compound, symmetry, method, remark, heat of formation [eV atom⁻¹]
Be₄Si₄SbNAs₆, "P1, No. 1", r2SCAN+D3(BJ), doubtful: it includes the strain energy of another functional's geometry, -0.21